DFT results

PBEsol gives the (100) surface of In2GaP3 (space group I-4m2) (8.1 Å film) a CBM depth below vacuum of 4.08 eV.
PBE predicts that the (10-10) facet of MgS (space group P6_3mc) (film 3.5 angstroms in thickness) has a CBM depth below vacuum of 3.59 eV.
LDA gives the (010) facet of Al2Se3 (space group Cc) (film 10.0 angstroms in thickness) a CBM depth below vacuum of 4.44 eV.
LAK gives the (11-20) facet of CaGaGeH (space group P3m1) (film 10.4 angstroms in thickness) a CBM depth below vacuum of 3.60 eV.